Compound  Symmetry  Case  Method  Remark  Result
YbNaS2  R-3m  -  r2SCAN+rVV10  -  G 33 GPa; Young's modulus 82 GPa
Zn2SiO4-IV  -  chromium-for-silicon substitution  the study of a defect (r2SCAN, against HSE06's band edges)  -  formation energy of the defect with the Fermi level at mid-gap, under growth conditions that favour it 1.07 eV
AuNa5O3  C2/m  -  DFT (r2SCAN)  -  atomic volume 15.1 A^3/atom
V4Ni2O9  Cc  -  r2SCAN+rVV10  -  B0 226 GPa
Ti4ScN5  Immm  -  DFT (r2SCAN)  100% if the elements aren't told apart  dominant facet family's share of the equilibrium crystal shape (ECS) area 67 %
TaSc5C4  C2/m  -  DFT (r2SCAN)  -  G 99 GPa; Young's modulus 238 GPa
Zn15SrSi16As16P16  C2  -  r2SCANh  -  net magnetic moment μ 0.00 μB/atom
SnCdCu2SeS3  Cm  -  DFT (r2SCAN)  -  atomic volume 22.0 A^3/atom
Al3Y5C4  P4/mbm  -  DFT (r2SCAN)  -  theoretical density 4.56 g/cm3; energy relative to the most stable decomposition products 10 meV per atom; cohesive energy of the solid 5.67 eV/atom; N(EF) 0.35 per eV per atom
double perovskite WMnBa2O6  -  face: (1 0 0)  r2SCAN+U  -  η_OER 1.13 V; reaction free energy of the OH* → O* step 1.49 eV; OH adsorption free energy -0.51 eV
(130)-oriented TlZr3S surface  Cmcm  -  DFT (r2SCAN)  -  specific surface energy 1.10 J m⁻²
(310)-oriented Ni4LiO5 surface  I4/m  -  DFT (r2SCAN)  -  work function Φ 4.59 eV
Co2BiO6  P-31m  -  DFT (r2SCAN)  -  atomic volume 10.5 A^3/atom
stannite Cu2ZnSiTe4  I-42m  -  hybrid DFT (HSE06)  -  valence band complexity factor Nv*K* from HSE06 1.1; mh* in the lightest direction (HSE06) 0.39 m₀; mh* in the heaviest direction (HSE06) 0.41 m₀; smallest HSE06 direct gap between the top two valence bands near the band edge 0.04 eV; assured hole complexity factor calculated with the HSE06 hybrid functional 1.1; assured hole density-of-states effective mass (HSE06) 0.42 m₀
(100)-oriented V3Zr2Si4 surface  P21/c  -  RPBE  on (100), C next to Si, V and Zr, O to V and Zr, at a higher saddle than the lowest, with the bond at 1.78 Å  transition-state energy ETS for dissociative adsorption of CO with the RPBE functional 0.13 eV
luzonite-type In0.75Ga0.25As  P-43m  interstitial cadmium atom  a hydrogen-like model (on r2SCAN+rVV10's band mass)  a hydrogen-like estimate  donor energy level below the bottom of the conduction band 0.00 eV; distance of the deepest charge transition level from the closer band edge 0.01 eV